Computed values

r²SCAN gives EuRu4Sb12 in Im-3 a mean atomic volume of 24.0 Å^3/atom.

r²SCAN+U gives Mn2O3Br in Pnma a mean atomic volume of 13.7 Å^3/atom.